{"formula": "vacancy-ordered double perovskite cesium tin(IV) bromide", "sg": "Fm-3m", "case": "ion: Br, by: vacancy, directions: 1", "xc": "r2SCAN+rVV10 (on a learned potential's structures, which DFT didn't relax again where its forces were small, with any size correction from that potential's own relaxations)", "bromine vacancy migration energy [eV]": 1.15}